DFT results

| compound | symmetry | functional | remark | result |
|---|---|---|---|---|
| ordered Sr₀.₅Ca₀.₅Te₀.₅Se₀.₅ | R3m | r²SCAN+rVV10 and r²SCAN | signs depend on the cell's orientation | piezoelectric tensor component e15 0.05 C/m2; piezoelectric tensor component e22 -0.06 C/m2; piezoelectric tensor component e31 0.05 C/m2; piezoelectric tensor component e33 0.00 C/m2 |
| cesium hexafluorogermanate | Fm3̄m | DFT (r2SCAN) | - | wavenumber of the most intense infrared band 587 1/cm; highest infrared intensity among the vibrational modes 736 km/mol; total IR intensity 1415 km/mol; maximum polar LO phonon wavenumber 618 1/cm |